Computed values

An O atom (bonded to 2 In, 1 Ga and 1 Zn; to 1 In, 1 Ga and 1 Zn without the defect; 3.55 Å from the defect) at an O vacancy (charge +2; the missing O was bonded to 1 Ga and 2 Zn; nearest metals Zn at 2.0 Å, Zn at 2.0 Å, Ga at 2.6 Å, Ga at 2.9 Å and In at 3.7 Å) in am-InGaZnO<sub>4</sub> was studied in HSE06 on r2SCAN geometries (remark: such values missed their lab check; a learned potential made the glass; includes a lasting rearrangement of the glass), where its ¹⁷O quadrupole coupling C_Q (eQV_zz/h) equals -2.15 MHz.